Q: What does B3LYP-D4/C-PCM give for the first transition state in the aqueous oxidation of the Ge-Ge bond of Ge(GeH3)(OH)F-GeH3 (a cluster model of germanium) by peracetic acid (3 further explicit waters, etchant at 1 mol/L, multistep oxidation; at this point: Ge-O forms and 3 H transfers)?
A: The Ge-Ge bond distance (bond to the leaving group) is 2.449 Å, the magnitude of the imaginary wavenumber is 481 cm^-1, the r(Ge–O, forming) is 2.405 Å and the angle of the bond being formed to the leaving-group bond is 83 deg.

Task: estimate the B3LYP-D4/C-PCM result for the first transition state in the aqueous cleavage of the Ge-Ge bond of Ge(OH)3-GeH3 (a cluster model of germanium) by water (helped by H3PO4) (3 further explicit waters, etchant at 1 mol/L, associative path; at this point: Ge-O forms and H transfer).
Answer: Ge-Ge bond distance (bond to the leaving group) 2.435 Å, magnitude of the imaginary wavenumber 506 cm^-1, r(Ge–O, forming) 2.417 Å and angle of the bond being formed to the leaving-group bond 82 deg

Task: estimate the B3LYP-D4/C-PCM result for the second transition state in the aqueous cleavage of the Ge-Ge bond of GeH-Ge at a corner of a ten-atom cage cut from germanium and capped with H, as on a (111) face (a cluster model of germanium) by F⁻ (3 further explicit waters, etchant at 1 mol/L, direct path with no adduct; at this point: Ge-O forms and H transfer).
Answer: Ge-Ge bond distance (bond to the leaving group) 4.409 Å, magnitude of the imaginary wavenumber 1473 cm^-1, r(Ge–O, forming) 2.129 Å and angle of the bond being formed to the leaving-group bond 40 deg